Simulation summary

rhombohedral CaTiO$_{3}$ (calcium titanate) (R3m) by DFT (r2SCAN) → orientationally averaged effective hole mass (harmonic average) 1.234 m_e
VNF (Cmmm) by MACE-MPA-0 (machine-learned potential) (remark: not the ground state) → lowest zone-center optical phonon frequency (negative if imaginary) -263.8 cm-1
orthorhombic TaTiRu$_{2}$Rh$_{2}$Co$_{2}$ (Pmmm), (001) plane strained biaxially by +1.2% by DFT (PBEsol) → mean atomic volume 13.3 Å^3/atom
trigonal GaAlBN$_{3}$ (P3m1), pressure: 3 GPa by PET-MAD-S 1.6 (machine-learned potential) → mean atomic volume 9.1 Å^3/atom
trigonal Mo$_{4}$Cr$_{2}$CN (P$\bar{3}$m1) by optB88-vdW (remark: doubtful) → average DOS within approximately ±0.2 eV of the Fermi level 0.758 states/eV per atom
orthorhombic NaFe$_{3}$Ir$_{4}$O$_{12}$ (Immm) by PBE+U → unit cell dimension a 7.588 Å, b-axis lattice constant 7.620 Å, lattice constant c 7.663 Å
hexagonal cesium magnesium chloride (P6$_{3}$/mmc), (0001) plane strained biaxially by -1.2% by DFT (PBE) → strain component in the direction normal to (0001) 0.194 %
cubic CuCd (Pm$\bar{3}$m) by PBEsol+SOC → average DOS within approximately ±0.2 eV of the Fermi level 0.256 states/eV per atom, mean carrier speed at the Fermi energy 13.87 10⁵ m/s